Crystal & System & Functional & Remark & Maximum vertical offset Δz of the film's N from its outermost cations (positive toward the electrode) [Å] \\
\hline
a shorted capacitor of wurtzite Al0.67Sc0.33N (0001) between Mo(110) electrodes & 8 cation planes thick, ordered alloy with zigzag chains of the rarer cation, bcc Mo strained to fit the film, abrupt single-domain model, with 1/3 H added for each outermost cation at its top interface, polarized toward the top interface, at the interface that the polarization points toward & r2SCAN+rVV10 & not checked against measurements & -0.38 \\